With r2SCAN+rVV10, we obtain for the (0001) surface of Co4Ni3 (R-3m) a surface energy of 2.5 J/m2.
With r2SCAN meta-GGA, we obtain for cubic Zr3ScN4 (Pm-3m, #221) a density of 6.55 g/cm³, an energy above competing phases of 5 meV/atom, a cohesive energy of 7.05 eV/atom and a states at Fermi level of 0.28 per eV per atom.